Computed values

## TiSn2O6 (space group P42/mnm)
HSE06 results
calculated band gap: 3.54 eV

## W2MoTe6 (space group Cm)
r²SCAN+rVV10 results
calculated band gap: 1.03 eV

## BeSiN2 (space group P212121)
HSE06 results
calculated band gap: 6.95 eV

## Zn9In(CN2)10 (space group P1)
HSE06 results
calculated band gap: 3.06 eV

## Sr11P6O2 (space group Ibam)
r2SCAN results
calculated band gap: 1.79 eV

## CdZnTeSe (space group R3m)
HSE06+D3 results
calculated band gap: 1.72 eV

## SrCdB2O5 (space group C2/c)
HSE06 results
calculated band gap: 5.11 eV

## UO2(SO4) (space group P-1)
HSE06 results
calculated band gap: 4.27 eV

## BaPtO3 (space group P63cm)
r2SCAN results
calculated band gap: 2.35 eV

## LiTaS2 (space group R3m)
HSE06+D3 results
calculated band gap: 1.22 eV

## Hf4In3C2 (space group P3m1)
r2SCAN results
calculated band gap: 0.00 eV

## Ge10Si7 (space group R-3m)
HSE06 results
calculated band gap: 1.64 eV

## Si5As6O25 (space group P1)
HSE06 results
calculated band gap: 4.83 eV

## Mg8UO4(SO4)7 (space group Cmm2)
r²SCAN0 results
calculated band gap: 5.51 eV

## MgSi30As34 (space group C2/m)
HSE06 results
calculated band gap: 0.72 eV

## CuHgBeAlTe4 (space group I-4)
DD-RSH-CAM with spin-orbit coupling results
calculated band gap: 1.93 eV

## Ti13P2S27 (space group P3), spin-unpolarized
HSE06+D3 results
calculated band gap: 0.34 eV

## Na2Mg7Sn2As8 (space group P-4m2)
HSE06 results
calculated band gap: 0.95 eV

## Mo3O8 (space group P21/m)
r²SCAN+U results
calculated band gap: 1.12 eV

## LiSr2Nd6Al3O16 (space group P4/mmm)
GW (G0W0 from r²SCAN) results
remark: 4f levels left out
calculated band gap: 4.66 eV

## EuB2O4 (space group R-3)
HSE06 results
calculated band gap: 2.27 eV

## BeGa2O4 (space group Pnma)
HSE06 results
calculated band gap: 5.46 eV

## Ba4Be3SiO6N2 (space group Pmna)
HSE06 results
calculated band gap: 4.26 eV

## Mg4RuO5 (space group C2/m)
HSE06 results
calculated band gap: 2.71 eV